Simulation summary

Formula  Symmetry  Case  Method  Result
orthorhombic HgMg3O4  Cmmm  electrons as charge carriers  r2SCAN + SOC  Seebeck coefficient at 900 K and a carrier concentration of 1e+18 cm⁻³ -468 μV K⁻¹; Seebeck coefficient at 900 K and a carrier concentration of 1e+19 cm⁻³ -275 μV K⁻¹; Seebeck coefficient at 900 K and a carrier concentration of 1e+20 cm⁻³ -110 μV K⁻¹
trigonal Al2CaC2  P-3m1  -  r²SCAN  E_above_hull 0.0 meV atom⁻¹; atomisation energy per atom 5.25 eV atom⁻¹; crystallographic density Dx 3.02 g/cm^3